Computed values

[r²SCAN+rVV10 with HSE06 band edges] hexagonal ordered W0.5Mo0.5Se2 (space group P-6m2), vacancy on the Se sublattice, 2g site at (0, 0, 0.37): unpaired electrons (charge 0) = 0.00, unpaired electrons (charge -1) = 1
[r²SCAN+rVV10 with HSE06 band edges] AgGaP2Se6 (space group P-31c), Sb on Se's site: unpaired electrons (charge +1) = 0.00, unpaired electrons (charge 0) = 1, unpaired electrons (charge -1) = 0.00
[r²SCAN with HSE06 band edges] RbCu2VS4 (space group Ama2), Mo on V's site (remark: further charges may be stable): unpaired electrons (charge +1) = 0.00, unpaired electrons (charge 0) = 1
[r²SCAN with HSE06 band edges] monoclinic CaTa2O(P4O13)(P2O7) (space group C2/m), Cl atom occupying an O lattice site, 4i position, fractional coordinates 0.28, 0, 0.46 (remark: further charges may be stable): unpaired electrons (charge +1) = 0.00, unpaired electrons (charge 0) = 1